Calculated properties

compound	system	functional	remark	result
SiO$_{2}$ (amorphous, 4.1 surface OH per nm²)	Si atom (in C2H8NSi; bonded to 2 H and N, and to O of the surface) of the adsorbed product of the step O-SiH(NMe2)2* → O-SiH2(NMe2)* + MeN=CH2 (earlier: SiH(NMe2)3 binds at O-H and loses NMe2 as HNMe2), coverage 0.69 per nm²	HSE06 ΔSCF on r2SCAN+rVV10 geometries	not checked against measurements; one small patch, and a learned potential made the glass; the surface is metastable, as it has a lower form; the product may have lower forms	core-level Si 2p3/2 binding-energy shift (relative to Si bonded to H and 3 N in gaseous SiH(NMe2)3) 1.45 eV
bare ($\bar{1}$11) surface of monoclinic HfO$_{2}$	Si atom (bonded to 2 N and 2 C) of intact adsorbed SiMe2(NMe2)2, coverage 0.76 per nm²	HSE06 ΔSCF on r2SCAN+rVV10 geometries	not checked against measurements; at best metastable, as a reacted form is lower	Si 2p3/2 core-level shift (CLS) referenced to Si with 2 N and 2 C bonded neighbours in an isolated SiMe2(NMe2)2 molecule 0.85 eV
clean Ru(0001)	Si atom (in C6H18N3Si; bonded to 3 N, and to Ru of the surface) of reacted SiH(NMe2)3 (split into C6H18N3Si (on Ru) and H (on Ru)), coverage 0.99 per nm²	RPBE ΔSCF on r2SCAN+rVV10 geometries	not checked against measurements; other products may be lower	core-level Si 2p3/2 binding-energy shift (relative to Si bonded to H and 3 N in gaseous SiH(NMe2)3, after adding the adsorbate-free surface's work function) -0.51 eV
bare (0001) surface of α-Al$_{2}$O$_{3}$	Si atom (bonded to 2 H and 2 N, and to O of the surface) of intact adsorbed SiH2(NEt2)2, coverage 0.73 per nm²	HSE06 ΔSCF on r2SCAN+rVV10 geometries	not checked against measurements; partly dissociated, with a bond stretched by over 18%	core-level Si 2p3/2 binding-energy shift (relative to Si bonded to 2 H and 2 N in gaseous SiH2(NEt2)2) 0.40 eV